Calculated properties

Crystal & Symmetry & Theory & CIELAB lightness & CIE a* & b* value & Metric chroma C*_ab \\
\hline
Ba3Zn4Si4 & Immm & r2SCAN & 75 & -1 & 0.00 & 1 \\
TiRhPtIn & I-4m2 & r2SCAN & 78 & 3 & 0.00 & 3 \\